{"compound": "Al3B5N8", "space_group": "Cm", "system": "uniaxial strain ε = -2% along [100]", "method": "PET-OMat-S (machine-learned potential)", "E(ε) − E(0) [meV/atom]": 5.019, "uniaxial tensile stress (negative in compression) [GPa]": -10.31}
{"compound": "KLaO6Ti2", "space_group": "I-42m", "system": "under uniaxial strain of +2% in the [001] direction, other dimensions fixed", "method": "PBEsol+U", "theoretical lowest direct band-gap energy E_dir [eV]": 2.266}
{"compound": "Hf2N", "space_group": "P4_2/mnm", "method": "PET-OMat-S (machine-learned potential)", "volume per atom [Å3/atom]": 16}
{"compound": "C2MoTa", "space_group": "P4/mmm", "method": "r2SCAN", "electronic DOS in a window of about ±0.2 eV centered on the Fermi energy [states/eV per atom]": 0.450, "⟨vF⟩ [10⁵ m/s]": 7.069, "Hill shear modulus [GPa]": 206.8, "VRH Young's modulus [GPa]": 516.2, "elastic constant C11 [GPa]": 613.6, "elastic constant C12 [GPa]": 286.4}
{"compound": "ZnPbO2", "space_group": "P4mm", "method": "rev-vdW-DF2", "lattice parameter a [Å]": 4.009, "lattice parameter c [Å]": 4.073, "crystal density [g/cm³]": 7.726, "avg. NN distance rNN [Å]": 2.118}
{"compound": "HfN3VZr", "space_group": "P-3m1", "method": "PBEsol", "magnetic moment per atom [Bohr magnetons per atom]": 0.1}
{"compound": "Cu6InSn", "space_group": "P4/mmm", "method": "PBE", "lattice parameter a [Å]": 3.870, "lattice parameter c [Å]": 7.766, "crystal density [g/cm³]": 8.775, "avg. NN distance rNN [Å]": 2.737}
{"compound": "TiHfCN", "space_group": "Cm", "system": "-1.5% uniaxial strain along [010]", "method": "PBEsol", "longest Ti bond length in the first coordination shell [Å]": 2.262, "mean transverse strain ε_trans [%]": 0.329}
{"compound": "AlInPSb", "space_group": "Pmm2", "system": "biaxially strained by +1.5% in the (010) plane", "method": "r2SCAN", "theoretical bandgap energy [eV]": 0.7}
{"compound": "CoRh", "space_group": "P21/m", "system": "on the lattice of CoFe", "method": "revPBE", "remark": "doubtful", "⟨vF⟩ [10⁵ m/s]": 2.130}
{"compound": "AuPd", "space_group": "R-3m", "method": "PBEsol", "remark": "doubtful", "electronic DOS in a window of about ±0.2 eV centered on the Fermi energy [states/eV per atom]": 0.651}
{"compound": "Cr4O15Sr6Y2", "space_group": "C2", "method": "PBE+U", "magnetic moment per atom [Bohr magnetons per atom]": 0.0}
{"compound": "La2ScAlO6", "space_group": "I4/m", "system": "on the lattice of Lu2ScAlO6", "method": "r2SCAN", "directionally averaged hole effective mass (harmonic mean) [m0]": 0.977}
{"compound": "A15 GaV3", "space_group": "Pm-3n", "method": "PBEsol", "volume per atom [Å3/atom]": 13}
{"compound": "rock-salt BaTe", "space_group": "Fm-3m", "method": "PET-OMat-S (machine-learned potential)", "polycrystalline longitudinal sound velocity [km/s]": 3.163, "transverse elastic wave velocity in the polycrystal [km/s]": 1.801, "Debye temperature from elastic wave velocities [K]": 168.1}
{"compound": "AuCuSn2", "space_group": "P-3m1", "system": "uniaxial strain ε = -3% along [0001]", "method": "LAK", "theoretical bandgap energy [eV]": 0.0}
{"compound": "ZrTiS4", "space_group": "P-3m1", "method": "PBE+D3(BJ)", "Hill shear modulus [GPa]": 30.89, "VRH Young's modulus [GPa]": 74.05, "elastic constant C11 [GPa]": 141.7, "elastic constant C12 [GPa]": 27.52, "elastic constant C13 [GPa]": 8.32, "elastic constant C33 [GPa]": 49.54}
{"compound": "O6PbSn2Sr", "space_group": "P4/mmm", "method": "PBEsol", "remark": "doubtful", "directionally averaged hole effective mass (harmonic mean) [m0]": 1.354}
{"compound": "O4SiSn", "space_group": "P2_1", "system": "biaxially strained by +0.8% in the (100) plane", "method": "PBE", "theoretical lowest direct band-gap energy E_dir [eV]": 2.813}
{"compound": "Ni4PtSi3", "space_group": "R3", "method": "PBE", "crystal density [g/cm³]": 8.785, "avg. NN distance rNN [Å]": 2.312, "lattice parameter a [Å]": 6.411, "lattice parameter c [Å]": 8.190, "average Pt-site bond length (7 nearest neighbors) [Å]": 2.579}
{"compound": "AuCuF2", "space_group": "R3m", "system": "1.5 GPa", "method": "PBE", "lattice parameter a [Å]": 2.891, "lattice parameter c [Å]": 22.75, "crystal density [g/cm³]": 9.032, "avg. NN distance rNN [Å]": 2.056, "average first-shell bond length around the F site [Å]": 2.123}
{"compound": "BiGa2I", "space_group": "P3m1", "method": "rev-vdW-DF2", "remark": "doubtful: it includes the strain energy of another functional's geometry", "enthalpy of formation [eV atom⁻¹]": -0.1}
{"compound": "HfSi6C7", "space_group": "R3m", "method": "SevenNet-0+D3(BJ) (machine-learned potential)", "remark": "without LO-TO splitting", "ω_max(Γ) [1/cm]": 871}
{"compound": "Ag2Nb2O3Se3", "space_group": "R3", "system": "at 8 GPa", "method": "PBE", "electronic DOS in a window of about ±0.2 eV centered on the Fermi energy [states/eV per atom]": 0.328}